## In4La3Lu (#123)
PET-OMat-S (machine-learned potential) results
ΔH_f: -0.50 eV/atom